Pd5Al3 (Pbam), Cd substituting for Pd (next to 6 Al and 7 Pd), 1 in 20
functional: r2SCAN
lattice parameter along the a axis: 5.409 Å
unit cell dimension b: 10.58 Å
unit-cell edge length c: 4.056 Å
mean dopant-site bond length (CN = 13): 2.837 Å
relative change in volume per atom: 1.541 %

LuRhSn (P31m)
functional: HSE06
density of states within about 0.4 eV of the Fermi energy: 0.429 states/eV per atom

CdSn4Te5 (I4/mmm, no. 139), (110) slab, 9.4 Å film
functional: HSE06
remark: doubtful: it includes the strain energy of another functional's geometry
E_surf: 0.2 J/m²

IrScY (Pnma, no. 62), (001) slab, 12.8 Å film
functional: r2SCAN+SOC
vacuum work function: 3.0 eV

CSiV2 (P63/mmc, no. 194), neutral C_Si center, 32-atom cell, from the pure elements
functional: PET-OMat-S (machine-learned potential)
defect formation enthalpy ΔHf: 3.0 eV

ordered Ge0.125Si0.875 (P2/c, no. 13), P_Ge center, 1 in 4
functional: r2SCAN
ΔE_sub: 0.3 eV

Al2Te4Zn (P-42m, no. 111), In_Zn center, 1 in 4
functional: HISS
calculated largest spacing between adjacent energy levels near the Fermi level: 1.700 eV
calculated highest occupied to lowest unoccupied eigenvalue gap: 0.000 eV

B2Ni7Sc3 (C2/m, no. 12), Co_Ni center (site 3 of 3), 1 in 21
functional: PBEsol
lattice parameter along the a axis: 8.416 Å
unit cell dimension b: 4.864 Å
unit-cell edge length c: 7.433 Å
mean dopant-site bond length (CN = 2): 1.981 Å
relative change in volume per atom: -0.141 %

WSTe (P63mc), sheet, 2 layers
functional: PBEsol
remark: doubtful
EA: 3.1 eV

AgCNO (R-3, no. 148), P_N center, 1 in 6
functional: AM05
calculated highest occupied to lowest unoccupied eigenvalue gap: 1.015 eV

τ-AlMn (P4/mmm, no. 123), Sc_Al center, 1 in 16
functional: r2SCAN
density of states within about 0.4 eV of the Fermi energy: 0.560 states/eV per atom
spin polarization ratio near the Fermi energy: -40.93 %
net μ_spin per cell: 42.62 μB
maximum spin magnetic moment on a single atom: 2.887 μB

Ru3Ir2Co (P-3m1)
functional: r2SCAN
remark: doubtful
formation energy: 0.1 eV atom⁻¹

C11b AlCr2 (I4/mmm, no. 139)
functional: GAM
density of states within about 0.4 eV of the Fermi energy: 0.851 states/eV per atom

La6P5S (C2/m), neutral P vacancy (site 3 of 3), 36-atom cell, from the pure elements
functional: SG4
remark: doubtful: it includes the strain energy of another functional's geometry
defect formation enthalpy ΔHf: 3.3 eV

Fe4Hf5Nb (P4/mmm, no. 123)
functional: PBEsol
second-order elastic constant C33: 266.9 GPa
second-order elastic constant C44: 70.07 GPa
ν (Hill average): 0.312
polycrystalline longitudinal sound velocity: 4.652 km/s
S-wave velocity of the polycrystalline material: 2.433 km/s
elastic Debye temperature θD: 323.1 K

Ti5TaRu6 (Immm), (001) surface, 19.5 Å film
functional: r2SCAN
⟨dNN⟩: 2.620 Å
separation of the film's two opposite outermost atomic planes: 17.60 Å
minimum interatomic distance: 2.503 Å

BeHgZn2S4 (R3m)
functional: MACE-MPA-0 (machine-learned potential)
shear modulus (VRH average): 27.15 GPa
Hill Young's modulus EH: 71.48 GPa
second-order elastic constant C11: 100.4 GPa
second-order elastic constant C12: 43.00 GPa
second-order elastic constant C13: 40.96 GPa
second-order elastic constant C33: 137.0 GPa

GaPtSi (F-43m, no. 216), neutral V_Si center, 48-atom cell
functional: r2SCAN+SOC
remark: doubtful
density of states within about 0.4 eV of the Fermi energy: 0.358 states/eV per atom

IrSr2Zn (R3m, no. 160), Zr_Sr center (site 1 of 2), 1 in 14
functional: GAM
remark: doubtful: it includes the strain energy of another functional's geometry
ΔE_sub: 0.7 eV

CoFe3Mn (Imm2, no. 44), (100) slab, 3.6 Å film
functional: r2SCAN
remark: doubtful: it includes the strain energy of another functional's geometry
E_surf: 1.8 J/m²

Ruddlesden–Popper Ba3O7Sn2, Bi_Sn center, 1 in 4
functional: N12-SX
remark: doubtful
calculated largest spacing between adjacent energy levels near the Fermi level: 1.101 eV
net μ_spin per cell: 0.500 μB
maximum spin magnetic moment on a single atom: 0.124 μB

NiAs-type AuSn, vanadium dopant on an Au site, 1 in 16
functional: r2SCAN+rVV10
remark: doubtful: it includes the strain energy of another functional's geometry
ΔE_sub: 0.6 eV

Ba4Bi5Pb2 (P2/m, no. 10)
functional: PET-OMat-S (machine-learned potential)
average volume per atom: 40 A^3/atom

B2Rh2Sr (Fddd, no. 70), C_B center, 1 in 12
functional: r2SCAN
lattice parameter along the a axis: 6.033 Å
unit cell dimension b: 9.384 Å
unit-cell edge length c: 10.60 Å
mean dopant-site bond length (CN = 4): 2.063 Å
relative change in volume per atom: -0.558 %

C2In12NP3 (P1, no. 1)
functional: PET-MAD-S 1.6 (machine-learned potential)
formation energy: 0.2 eV atom⁻¹

θ-Al2O3 (C2/m, no. 12), Ge_Al center (4-fold site), 1 in 24
functional: PBEsol+D3
remark: doubtful: it includes the strain energy of another functional's geometry
ΔE_sub: 5.8 eV

BRh3Zr (Pm-3m, no. 221), Pd_Rh center, 1 in 24
functional: r2SCAN+rVV10
ΔE_sub: 1.0 eV

NiS2, slab cut parallel to the (100) plane, about 9 Å thick
functional: HSE06
calculated band gap: 0.0 eV

Mg2NiGa8 (Cmmm), Pb substituting for Ga (site 2 of 3), 1 in 24
functional: HISS
density of states within about 0.4 eV of the Fermi energy: 0.300 states/eV per atom

S6SnTiZr, nanosheet
functional: HSE06
ionization potential: 7.0 eV

GaPt3Sc4 (R-3m, no. 166), (11-20) slab, 11.6 Å film
functional: TASK
calculated band gap: 0.0 eV

HfTiAu2 (C2/m)
functional: MACE-MPA-0 (machine-learned potential)
incompressibility: 125 GPa